First-principles data

According to PBEsol, orthorhombic Sn₄Pd [Ccce, #68] has an electron-phonon resistivity at 300 K of 22.8 μΩ·cm.